Task: estimate the r2SCAN+D3(BJ) result for hexagonal CaCuP (space group P6_3/mmc) (remark: doubtful: it includes the strain energy of another functional's geometry).
Answer: enthalpy of formation -1.01 eV per atom

Q: What does r2SCAN meta-GGA give for MgZn2O3 (space group Pmn21)?
A: The enthalpy of formation is -2.03 eV per atom.

Q: What does r2SCAN meta-GGA give for orthorhombic AgZn2AlSe2S2 (space group Fmm2)?
A: The enthalpy of formation is -0.86 eV per atom.

Q: What does PBEsol+D3(BJ) give for tetragonal In5Ga2P7 (space group I-4m2) (remark: doubtful: it includes the strain energy of another functional's geometry)?
A: The enthalpy of formation is -0.18 eV per atom.

Q: What does DFT (PBEsol) give for SnSi3O8 (space group Immm)?
A: The enthalpy of formation is -2.40 eV per atom.

Task: estimate the r2SCAN meta-GGA result for triclinic Hf2Sn2Te3S5 (space group P1) (remark: doubtful: it includes the strain energy of another functional's geometry).
Answer: enthalpy of formation -0.89 eV per atom

Q: What does r2SCAN meta-GGA give for rhombohedral KRhO2 (space group R3m)?
A: The enthalpy of formation is -1.28 eV per atom.

Q: What does r2SCAN meta-GGA give for orthorhombic Nb3VC2N2 (space group Pmm2)?
A: The enthalpy of formation is -0.90 eV per atom.

Q: What does HSE06 hybrid DFT give for SrBe2P2 (space group I4/mmm)?
A: The enthalpy of formation is -0.80 eV per atom.

Task: estimate the DFT (PBEsol) result for Be4Se3O (space group Amm2).
Answer: enthalpy of formation -1.00 eV per atom

Q: What does vdW-DF2 give for monoclinic Ir3Al5 (space group P2/m)?
A: The enthalpy of formation is -0.69 eV per atom.

Q: What does r2SCAN meta-GGA give for orthorhombic ScSi (space group Pnma)?
A: The enthalpy of formation is -0.87 eV per atom.

Task: estimate the RPA@r2SCAN result for hexagonal KO (space group P6_3/mmc).
Answer: enthalpy of formation -1.20 eV per atom
In experiments on K2O2 (Cmce), the formation enthalpy is -494.1 kJ/mol (298.15 K).

Q: What does LAK give for TaWMo3 (space group I4mm)?
A: The enthalpy of formation is -0.12 eV per atom.

Task: estimate the DFT-LDA result for In2Al3Sb5 (space group R3m) (remark: doubtful: it includes the strain energy of another functional's geometry).
Answer: enthalpy of formation -0.10 eV per atom

Task: estimate the OFR2 result for cubic SrPbFeNbO6 (space group F-43m) (remark: not the ground state).
Answer: enthalpy of formation -2.23 eV per atom